Simulation summary

1. ScGa3Al4N8 in P3m1: DFT (PBEsol) formation enthalpy -1.1 eV per atom
2. MgBe₂Zn₂Se₅ in R3m: TASK theoretical E_gap 3.6 eV
3. Cs₂TiSe₃ in Cmcm, biaxially strained by +1% in the (010) plane: HSE06 hybrid DFT V/N 36 Å3/atom
4. MgCdSn₂P₄ in I4̄: DFT (PBEsol) formation enthalpy -0.2 eV per atom
5. ZrAgGa₂ in P4/mmm, P = 1.5 GPa: r2SCAN meta-GGA (remark: without LO-TO splitting) highest phonon wavenumber at q = 0 (without LO–TO splitting) 227 cm-1
6. LuScIn₂N₄ in P2/m: HSE06 hybrid DFT theoretical lowest direct bandgap 3.173 eV
7. Ti₃Pd in Pm3̄n: HSE06 hybrid DFT (remark: doubtful: it includes the strain energy of another functional's geometry) formation enthalpy -0.4 eV per atom
8. TiNb₂Si₂ in P4/mbm: DFT (PBEsol) bulk modulus B 193 GPa